Calculated properties

SiAs bilayer by r2SCAN+rVV10 (remark: this method failed a lab check: normal stiffness) => normal stiffness Kn 32.8 GPa/nm
Nb2AgTe4 bilayer by r2SCAN+rVV10 => normal stiffness Kn 66.1 GPa/nm, interlayer sliding stiffness 9.74 GPa/nm, spacing between the closest atomic planes of the two layers 3.34 angstrom
Pd2TlSe3 bilayer by r2SCAN+rVV10 (remark: this method failed a lab check: normal stiffness) => normal stiffness Kn 75.0 GPa/nm
RhNiTe4 bilayer by r2SCAN+rVV10 => normal stiffness Kn 93.5 GPa/nm, interlayer sliding stiffness 21.2 GPa/nm, spacing between the closest atomic planes of the two layers 2.64 angstrom
bilayer PtO2 by r2SCAN+rVV10 (remark: this method failed a lab check: normal stiffness) => normal stiffness Kn 136 GPa/nm
bilayer YSe3 by r2SCAN+rVV10 => normal stiffness Kn 62.4 GPa/nm, interlayer sliding stiffness 14.5 GPa/nm, spacing between the closest atomic planes of the two layers 3.53 angstrom
CoNiTe4 bilayer by r2SCAN+rVV10 => normal stiffness Kn 92.9 GPa/nm, interlayer sliding stiffness 16.8 GPa/nm, spacing between the closest atomic planes of the two layers 2.85 angstrom
bilayer TaSe2Cl2 by r2SCAN+rVV10 => normal stiffness Kn 43.6 GPa/nm, interlayer sliding stiffness 12.2 GPa/nm, spacing between the closest atomic planes of the two layers 2.23 angstrom
Zr5P2S4 bilayer by r2SCAN+rVV10 => normal stiffness Kn 57.5 GPa/nm, interlayer sliding stiffness 16.3 GPa/nm, spacing between the closest atomic planes of the two layers 2.93 angstrom
SnPS3 bilayer by r2SCAN+rVV10 => normal stiffness Kn 37.3 GPa/nm, interlayer sliding stiffness 9.85 GPa/nm, spacing between the closest atomic planes of the two layers 3.10 angstrom
Na2Hf(OH)6 bilayer by r2SCAN+rVV10 (remark: this method failed a lab check: normal stiffness) => normal stiffness Kn 150 GPa/nm
CrAgP2Se6 bilayer by r2SCAN+rVV10 => normal stiffness Kn 48.0 GPa/nm, interlayer sliding stiffness 11.1 GPa/nm, spacing between the closest atomic planes of the two layers 3.34 angstrom